{"compound": "Ti2Pt2GaSb (110) surface", "space_group": "I-42d", "system": "t_film = 8.6 Å", "method": "r2SCAN", "calculated E_gap [eV]": 0.00}
{"compound": "Sr4PbS5", "space_group": "I4/mmm", "system": "O substituting for S (next to 6 Sr), 1 in 25", "method": "PBEsol", "substitution energy [eV]": -0.29}
{"compound": "6H-BaFeO3", "space_group": "P63/mmc", "system": "neutral Fe vacancy (site 1 of 2), 30-atom cell", "method": "r2SCAN", "D(E) averaged from about 0.4 eV below to about 0.4 eV above E_F [states/eV per atom]": 0.382, "spin polarisation near the Fermi level [%]": 20.52, "net spin magnetization integrated over the cell [Bohr magnetons]": 16.27, "maximum site-projected spin moment [Bohr magnetons]": 3.701}
{"compound": "Ti4CoZn3 (110) surface", "space_group": "P4/mmm", "system": "t_film = 8.5 Å", "method": "PBEsol", "net spin moment [μB/atom]": 0.27}
{"compound": "Ti3PtC2", "space_group": "P6_3/mmc", "system": "neutral C_i, 48-atom host supercell", "method": "r2SCAN+SOC", "D(E) averaged from about 0.4 eV below to about 0.4 eV above E_F [states/eV per atom]": 0.469}
{"compound": "Nb2Mo3", "space_group": "R-3m", "system": "(0001) surface, 9.2 Å film", "method": "HSE06", "D(E) averaged from about 0.2 eV below to about 0.2 eV above E_F [states/eV per atom]": 0.839}
{"compound": "2H-niobium diselenide", "space_group": "P6_3/mmc", "system": "Hf_Nb, 1 out of 8", "method": "MACE-MPA-0 (machine-learned potential)", "remark": "doubtful: it includes the strain energy of another functional's geometry", "substitution energy [eV]": -0.87}
{"compound": "Ti2TaCu6", "space_group": "P6/mmm", "system": "(11-20) surface, 10.9 Å film", "method": "PBEsol", "surface energy γ [J/m^2]": 2.52}